Computed values

Formula  Symmetry  System  Functional  Remark  Work function [eV]
(101)-oriented Pd5AgZn4 surface  P4/mmm  11.4 Å film  HSEsol  doubtful  4.14
Mg4ZnIn5  P-1  (100) surface, 10.1 Å film  r²SCAN  -  3.79
CoAg  P3m1  (11-20) surface, 5.4 Å film  HSE  doubtful: the cells may be in different spin or electronic states, so their differences needn't come from the stated change  4.07
La3PdGa3Ge2  P-62m  (10-10) surface, 18.8 Å film  r2SCAN+SOC  -  2.49
(100)-oriented La3Co2Si2N3 surface  I4/mmm  3.8 Å film  GGA-PBEsol  -  2.56
(101)-oriented MgHf4In5 surface  P4/mmm  6.1 Å film  HISS  -  3.70
(11-20)-oriented Hf2ZrC2N surface  P3m1  8.1 Å film  LDA  -  3.26
(11-20)-oriented IrRh2Pt surface  R-3m  6.8 Å film  HSE  -  4.78
(110)-oriented Y3PdZn2 surface  P4/mmm  5.0 Å film  SG4  -  3.11
Ta6VFe  I4/mmm  (100) surface, 4.5 Å film  HSE  -  4.64
Ag3ZnIn3  P63/mmc  (0001) surface, 4.5 Å film  r²SCAN  -  3.93
(010)-oriented Ag3GaAl2 surface  Pmmn  17.5 Å film  optB86b-vdW  -  4.22
NbSn2PtS8  P2/m  sheet, 1 layer  vdW-DF2  doubtful  6.21
(10-11)-oriented YCr6Ge6 surface  P6/mmm  11.6 Å film  HSE  -  4.62
Ta3V2C5  -  (100) film, about 9 Å thick ({211} on the underlying cubic axes), with W for the outermost Ta  GGA-PBEsol  -  4.58
(100)-oriented Hf2NiZnN surface  P4/nmm  11.9 Å film  r²SCAN  -  3.84
IrCuZnGa  I-4m2  (100) surface, 7.6 Å film  HSE  -  4.40
CaPtAl  -  (100) film, about 7 Å thick  HISS+SOC  -  4.22
(10-10)-oriented ScIrSn surface  P-62m  13.0 Å film  GGA-PBEsol  -  4.11
MgSnP  -  (10-11) film, about 8 Å thick (on the ordered crystal's own axes)  r²SCAN  -  4.24
(110)-oriented LaPt2SnP surface  P4/nmm  6.7 Å film  GGA-PBEsol  -  3.96
Pd5SnSe2  -  Ni replacing Pd (10-fold site) in a sheet, 1 in 20  r²SCAN  -  5.01
(010)-oriented Pt4CuSn surface  C2/m  9.4 Å film  r2SCAN+SOC  -  5.30
LaCoPO  -  (100) film, about 10 Å thick, with Lu for the outermost La  HSE  -  4.45